Computed values

[PBEsol] VMnFeIn in F-43m (remark: doubtful): Θ_D (elastic) = 436.2 K
[r2SCAN] Ba4SbI5 in Immm: V/N = 49.3 Å³ per atom